Simulation summary

| formula | symmetry | method | mean Bader charge on calcium atoms [e] | mean Bader charge on platinum atoms [e] | mean Bader charge on silicon atoms [e] | mean Bader charge on arsenic atoms [e] |
|---|---|---|---|---|---|---|
| Ca2Pt4Si3As | P-4m2 | DFT-r2SCAN | 1.45 | -1.39 | 0.89 | 0.01 |